{"formula": "BaPt2As2", "sg": "I4/mmm, #139", "case": "(100) surface, 4.5 Å film", "xc": "HSEsol", "N(E) within ~0.2 eV of EF [states/eV per atom]": 0.730}
{"formula": "Ag2SnTe3", "sg": "Cmc21", "case": "(110) surface, 20.2 Å film", "xc": "HSE06", "computed direct gap Eg,dir [eV]": 1.012}